Calculated properties

[HSE] monoclinic Ag5LaS4 (space group C2/m, no. 12): calculated smallest direct gap = 1.192 eV
[PET-OMat-S (machine-learned potential)] trigonal CGe (space group P3m1, no. 156), under 10 GPa: volume = 11.5 Å³/atom
[GGA-PBEsol] rhombohedral KNbO3 (space group R3m), -4.5% biaxial strain in the (11-20) plane, other dimensions held: electron effective mass = 0.39 m_e
[MACE-MPA-0 (machine-learned potential)] rhombohedral ordered ZnS0.5Se0.5 (space group R3m, no. 160): formation energy = -0.76 eV/atom
[HSE] monoclinic CrMn2Te6 (space group C2/m, no. 12): largest spin moment on one atom = 3.873 μB
[HSE] orthorhombic Be2Cd3Se4Te (space group Imm2, no. 44): density = 5.330 g/cm³, mean distance to the nearest neighbour = 2.491 Å, lattice constant a = 4.043 Å, lattice constant b = 4.079 Å, lattice constant c = 30.18 Å, mean distance from the Be site to its 4 nearest neighbours = 2.363 Å
[r²SCAN] Ba2SrIrS6 (space group Fm-3m): volume = 26.3 Å³/atom
[GGA-PBEsol] Ni5Cu2Au2 (space group Immm): longest distance from Ni to its first shell of neighbours = 2.682 Å
[vdW-DF2] tetragonal Co3PtSi4Zr2 (space group P-4m2, no. 115): formation energy = -0.56 eV/atom
[GGA-PBEsol] Pd2CuSn4 (space group R-3m): lowest optical phonon at the zone centre (negative if imaginary) = 52.99 cm⁻¹
[RPA@r2SCAN] hexagonal LaSiZn (space group P-6m2, no. 187) (remark: doubtful: it includes the strain energy of another functional's geometry): formation energy = -0.65 eV/atom
[PET-OMat-S (machine-learned potential)] hexagonal B2Ir3U (space group P6/mmm, no. 191), +0.5% uniaxial strain parallel to [0001] (remark: without LO-TO splitting): highest zone-center phonon = 652 cm-1
[r²SCAN] tetragonal V4W3 (space group I4/mmm, no. 139), +3.6% shear deformation between [110] and [001]: mean distance to the nearest neighbour = 2.593 Å, shortest distance from W to its first shell of neighbours = 2.572 Å, longest distance from W to its first shell of neighbours = 3.134 Å
[WC] D1a Ni4W: density of states within about 0.2 eV of the Fermi level = 0.927 states/eV per atom
[r²SCAN] Zn3STe2 (space group C222): volume = 23.1 Å³/atom
[r²SCAN] rhombohedral Cr2N5Ti2V (space group R3m, no. 160) (remark: doubtful): density of states within about 0.2 eV of the Fermi level = 0.413 states/eV per atom, spin polarisation near the Fermi level = -37.37 %, largest spin moment on one atom = 2.583 μB
[r²SCAN] orthorhombic CdNb5 (space group Cmmm, no. 65): bulk modulus = 159 GPa
[r²SCAN] monoclinic Ag9Cu3Sn4 (space group Pm, no. 6), ε_biax = -1.5% in the (010) plane: volume = 17.4 Å³/atom
[HSE] zinc-blende ZnSe (space group F-43m), started as R3m: calculated band gap = 2.47 eV [experiment: band gap = 2.71 eV (298 K)]
[HSE] hexagonal AlLaZn (space group P63mc, no. 186), +1.12% shear deformation between [11-20] and [1-100]: calculated band gap = 0.00 eV
[LDA] BaLiSi (space group P63/mmc): density of states within about 0.2 eV of the Fermi level = 1.513 states/eV per atom
[GGA-PBEsol] Ni3Sn (space group Pm-3m), on the lattice of Ni3Fe: magnetic moment = 0.00 μB/atom
[rev-vdW-DF2] PbAg2C2O6 (space group P-3) (remark: doubtful): electron effective mass = 0.71 m_e
[rev-vdW-DF2] triclinic ClISc (space group P-1, no. 2) (remark: doubtful: a label or description may not fit the structure that was computed): density of states within about 0.4 eV of the Fermi level = 0.762 states/eV per atom, energy relative to the C2/m order = -0.101 meV/atom
[PET-MAD-S 1.6 (machine-learned potential)] Sc5GaN6 (space group C2/m), +2% biaxial strain in the (001) plane: energy relative to the unstrained cell = 12.46 meV/atom, mean in-plane stress, positive in tension = 8.746 GPa
[r2SCAN+rVV10] Zr2SnS6 (space group P-3m1): volume = 22.9 Å³/atom
[PBEsol+U] rhombohedral MnO (space group R-3m, no. 166), -3.6% biaxial (0001) strain at constant perpendicular cell length: largest spin moment on one atom = 4.396 μB [experiment: unstrained MnO (NaCl type, rhombohedrally distorted, R-3m): ordered moment = 4.7 μB (for Mn)]
[GGA-PBEsol] BaIn4Sb2 (space group C2/m): lattice constant a = 11.95 Å, lattice constant b = 5.085 Å, lattice constant c = 8.893 Å, density = 6.679 g/cm³, mean distance to the nearest neighbour = 2.984 Å, β of the conventional cell = 129.4 °
[GGA-PBEsol] CrAl12 (space group Im-3): bulk modulus = 94 GPa
[rVV10] C18H12Br4 (space group P-1): lowest optical phonon at the zone centre (negative if imaginary) = 32.19 cm⁻¹
[r²SCAN] monoclinic Al7Mn2 (space group C2/m, no. 12): density = 3.856 g/cm³, mean distance to the nearest neighbour = 2.665 Å, lattice constant a = 8.745 Å, lattice constant b = 3.760 Å, lattice constant c = 8.284 Å, β of the conventional cell = 109.1 °
[HSE] tetragonal Ag4Ca2In3Mg (space group P-4m2, no. 115): volume = 24.2 Å³/atom